Computed values

Al-substituting S at the [001] symmetric tilt Σ5 (310) grain boundary in CsCl-type RuAl, areal solute density 1/0.84 nm⁻²
functional: RPBE
remark: not checked against measurements
segregation energy at the most stable site, relative to a substitutional site in bulk RuAl (negative = favorable segregation): -0.96 eV